Calculated properties

[GGA-PBEsol] AgAlSSe (R3m): ΔHf = -0.5 eV atom⁻¹
[LDA] gamma-CuBr (F-43m), started as zinc blende: ΔHf = -0.4 eV atom⁻¹; vs measured: formation enthalpy = -106.5 kJ/mol, or -0.55181 eV/atom (298 K)